## 4H-SiC in P63mc, Al on Si's site next to Mg on Si's site, 4H polytype, charge -1, spin 1, on the hexagonal site of Si and the quasi-cubic site of Si, about Cs symmetry, nucleus: Al with 4 C at 1.96 to 1.99 Å, part of the defect, 1.96 Å from the atom with the most spin
DD-PBE0 on HSE06 geometries results
remark: the isotropic part lacks core polarization
²⁷Al Fermi contact coupling A_iso: -12.4 MHz
²⁷Al anisotropic hyperfine constant b (A∥ = a + 2b): 1.58 MHz

## wurtzite AlN in P63mc, Sc on Al's site next to a vacancy of N, charge +2, spin 1/2, about Cs symmetry, nucleus: Al with 3 N at 1.82 to 1.84 Å, 3.43 Å from the atom with the most spin
PBEsol on HSE06 geometries results
remark: the isotropic part lacks core polarization
²⁷Al Fermi contact coupling A_iso: -3.51 MHz
²⁷Al anisotropic hyperfine constant b (A∥ = a + 2b): 2.04 MHz

## h-boron nitride, Al_B-B_N, at the measured lattice, charge -1, spin 1/2, about Cs symmetry, nucleus: Al with 3 N at 1.77 to 2.05 Å and 1 B at 1.91 Å, part of the defect, 1.91 Å from the atom with the most spin
PBEsol on HSE06 geometries results
remark: the isotropic part lacks core polarization
²⁷Al Fermi contact coupling A_iso: 234 MHz
²⁷Al anisotropic hyperfine constant b (A∥ = a + 2b): 20.8 MHz

## wurtzite gallium nitride, Al_Ga-B_Ga, charge +1, spin 1/2, about Cs symmetry, nucleus: Al with 4 N at 1.88 to 1.89 Å, part of the defect, 1.89 Å from the atom with the most spin
DD-PBE0 on HSE06 geometries results
remark: the isotropic part lacks core polarization
²⁷Al Fermi contact coupling A_iso: -27.6 MHz
²⁷Al anisotropic hyperfine constant b (A∥ = a + 2b): 1.11 MHz

## alpha-Al2O3 in R-3c, Be on Al's site, charge 0, spin 1/2, about C1 symmetry, nucleus: Al with 6 O at 1.85 to 1.97 Å, 3.35 Å from the atom with the most spin
r²SCAN on HSE06 geometries results
remark: the isotropic part lacks core polarization
²⁷Al Fermi contact coupling A_iso: -5.59 MHz
²⁷Al anisotropic hyperfine constant b (A∥ = a + 2b): 0.44 MHz

## monoclinic hafnium oxide in P21/c, no. 14, Al_Hf-Al_Hf, charge -1, spin 1/2, about C1 symmetry, nucleus: Al with 6 O at 1.87 to 2.03 Å, part of the defect, 1.92 Å from the atom with the most spin
r²SCAN on HSE06 geometries results
remark: this charge is never the stable one; the isotropic part lacks core polarization
²⁷Al Fermi contact coupling A_iso: -19.8 MHz
²⁷Al anisotropic hyperfine constant b (A∥ = a + 2b): 0.85 MHz

## anatase (titanium dioxide), Al_Ti-H_i, charge +1, spin 1/2, about Cs symmetry, nucleus: Al with 6 O at 1.84 to 1.98 Å, part of the defect, 1.92 Å from the atom with the most spin
r²SCAN on HSE06 geometries results
remark: a lower, rearranged state exists; the isotropic part lacks core polarization
²⁷Al Fermi contact coupling A_iso: -20.1 MHz
²⁷Al anisotropic hyperfine constant b (A∥ = a + 2b): 0.97 MHz